Computed values

formula	system	theory	remark	result
an O vacancy with added 2 H near the interface of amorphous SiO2 on amorphous InGaZnO4	6.3 Å into the amorphous InGaZnO4 from interface 2	HISS	one site in one model; an unsure charge correction; a lower structure may be missing; includes a wider rearrangement of the stack; its depth differs with its charge; not checked against measurements	E_bind(2 H) referenced to free atoms, positive for binding, q = +2 for both initial and final states 5.30 eV; binding energy of 2 H relative to free atoms (positive = bound), with the Fermi level at the conduction band minimum of amorphous InGaZnO4 5.30 eV
gaseous InOBr	name: bromooxoindium	G0W0@ωB97X-D3(BJ)//ωB97X-D3(BJ)	-	negative of the energy of occupied level 1 relative to vacuum, counted from the highest, degenerate levels grouped 9.8 eV
pristine rhodium (111) substrate	Cl atom (bonded to Si, and to Rh of the surface; one of 2 alike) of intact adsorbed SiMeCl3, adsorption density 1.01 nm⁻²	r²SCAN on r²SCAN+rVV10 geometries	at best metastable, as a reacted form is lower	net Bader charge of the chlorine atom in the ground state -0.72 e; Cl Bader charge (core-hole state, incl. hole charge) -0.11 e; screening electrons gained by the adsorbate with the core hole (Bader count, which overstates charge transfer) 0.42
amorphous In-Zn oxide (In:Zn = 1:5)	O atom (bonded to 1 In and 3 Zn; 2.60 Å from the defect) at an O vacancy holding two H (charge +2; as one H on metal and a hydroxyl; the missing O was bonded to 2 In and 2 Zn; nearest metals Zn at 1.8 Å, In at 2.4 Å, In at 2.4 Å, Zn at 2.8 Å and Zn at 3.6 Å)	r²SCAN	not checked against measurements; a learned potential made the glass; without the cell's charged background, about 0.2 eV higher per unit of positive charge; with the core hole its sign may differ	initial-state O 1s core-level shift (CLS) from the mean O binding energy in the defect-free film 0.06 eV; initial-state contribution to the O 1s binding energy shift, referenced to the same atom with no defect present 0.23 eV